Computed values

formula & space group & case & functional & remark & result \\
\hline
Al5GaP3As3 & Pmm2, #25 & using the GaAl5P3Sb3 cell parameters & hybrid DFT (HSE06) & - & calculated E_gap 2.0 eV \\
Al2SeS & Cm, #8 & - & rev-vdW-DF2 & doubtful & me* 0.72 mₑ \\
GaAgSeTe & Cc, #9 & at 6 GPa & hybrid DFT (HSE06) & without LO-TO splitting & maximum zone-center phonon frequency (no LO-TO splitting) 271 cm-1 \\
HfCuAl2 & P4/mmm & - & hybrid DFT (HSE06) & - & elastic constant C13 72.27 GPa; elastic constant C33 200.5 GPa; elastic constant C44 95.05 GPa; Hill-averaged Poisson ratio 0.227; longitudinal sound velocity vl (polycrystalline) 5.394 km/s; vt (polycrystal) 3.207 km/s \\
VO & P4/nmm, #129 & strained +1.5% in shear between [100] and [001] & DFT (PBEsol) & without LO-TO splitting & maximum zone-center phonon frequency (no LO-TO splitting) 489 cm-1 \\
Ba4SrO5 & I4/m & +1.12% shear strain between [110] and [001] & DFT (r2SCAN) & - & energy difference ΔE with respect to the unstrained lattice 0.296 meV per atom; shearing stress 0.414 GPa \\
GaAgLaCa & F-43m, #216 & - & WC & - & calculated E_gap 0.0 eV \\
SnHgSeTe & P3m1, #156 & - & MS-PBEl & - & DOS near EF (about ±0.4 eV) 0.226 states/eV per atom \\
NiPdGe & P4/nmm, #129 & [001] axis strained uniaxially by -0.5% & DFT (r2SCAN) & - & cell volume per atom 13 Å3/atom \\
AlGa2Ni2 & P-3m1, #164 & - & hybrid DFT (HSE06) & doubtful: it includes the strain energy of another functional's geometry & heat of formation -0.6 eV/atom \\
MgCN2 & R-3m, #166 & -1% (0001) biaxial strain & DFT (r2SCAN) & without LO-TO splitting & maximum zone-center phonon frequency (no LO-TO splitting) 2151 cm-1 \\
GaAlB2P4 & Amm2 & on the lattice of GaAlB2As4 & hybrid DFT (HSE06) & - & calculated minimum direct band gap 1.725 eV \\